DFT results

[transition-state theory on ωB97M-V//r²SCAN+rVV10] amorphous SiO2 with 4.1 OH/nm², trimethylgallium adsorbed on a full inhibitor layer of (dimethylamino)trimethylsilane (bound by SiMe3(NMe2) + H* → SiC3H9* + C2H7N; 2.8 per nm²), less one molecule per cell,, 1.45 nm² of surface per supercell (remark: not checked against measurements; one patch of a glass that a learned potential made; the slab has a lower form; with estimated vibrations): log10 k_des (k_des in s⁻¹) for desorption of the intact molecule at 150 °C = 11.5, log10 k_des (k_des in s⁻¹) for desorption of the intact molecule at 250 °C = 13.0
[transition-state theory on rev-vdW-DF2//r²SCAN+rVV10] bare Cu(111), tricarbonyl(trimethylenemethane)ruthenium adsorbed on a full inhibitor layer of hexafluoroacetylacetone (enol) (bound by Hhfac → C5HO2F6* + ½ H2; 2.7 per nm²), less one molecule per cell,, 1.48 nm² cell (remark: not checked against measurements; the inhibitors move aside, over an unknown barrier; with estimated vibrations): log10 k_des (k_des in s⁻¹) for desorption of the intact molecule at 150 °C = 11.5, log10 k_des (k_des in s⁻¹) for desorption of the intact molecule at 250 °C = 12.8
[transition-state theory on rev-vdW-DF2//r²SCAN+rVV10] bare tungsten(110), H2 adsorbed on a full inhibitor layer of methanethiol (bound by MeSH → CH3S* + ½ H2; 8.1 per nm²), 1.48 nm² of surface per supercell (remark: r2SCAN+rVV10 missed its lab check on layers' densities and losses): log10 k_des (k_des in s⁻¹) for desorption of the intact molecule at 450 °C = 13.1